Within TM, C₅H₅BO₄ (P2₁/c, monoclinic) ((001) in-plane biaxial strain of +1.2%) is found to have a calculated min. direct gap of 2.638 eV.